According to r2SCAN meta-GGA, TiMoCo6 [P-6m2] has a lattice constant a of 5.038 Å, a lattice constant c of 4.055 Å, a density of 9.265 g/cm³, a mean distance to the nearest neighbour of 2.442 Å, a shortest distance from Ti to its first shell of neighbours of 2.520 Å and a longest distance from Ti to its first shell of neighbours of 2.536 Å.